DFT results

r2SCAN predicts that LuAgMgTe<sub>3</sub> (lutetium silver magnesium telluride) in #186 has a density of 5.99 g/cm³, an energy above competing phases of 28 meV/atom and a cohesive energy of 3.62 eV/atom.